Calculated properties

transition-state theory on rev-vdW-DF2//r2SCAN+rVV10 run on methylated a-SiO₂ slab modeling SiOCH, bearing 2.8 Si-CH₃ groups and 1.4 OH groups per nm², reaction O-H* + Ru(EtCp)2 → O-Ru(EtCp)* + EtCpH (Ru(EtCp)2 = bis(ethylcyclopentadienyl)ruthenium) at a full inhibitor layer of (dimethylamino)trimethylsilane (bound by SiMe3(NMe2) + H* → SiC3H9* + C2H7N; 0.7 per nm²), at a gas pressure of 10 Pa, in a 1.45 nm² simulation cell (remark: not checked against measurements; one patch of a glass that a learned potential made; the slab may have a lower form; with estimated vibrations) finished: log10 of the net turnover frequency in s⁻¹ at 150 °C, neglecting competing reactions = -24.8, log10 of the net turnover frequency in s⁻¹ at 250 °C, neglecting competing reactions = -19.2, log10 of the net turnover frequency in s⁻¹ at 350 °C, neglecting competing reactions = -15.7